Crystal	Space group	Functional	Remark	Result
Na2HgSiS2Se2	Fmm2	r²SCAN+SOC	-	volume 26.2 Å³ per atom
CdHg2S3	P3m1	HSE06	doubtful: it includes the strain energy of another functional's geometry	formation energy -0.39 eV per atom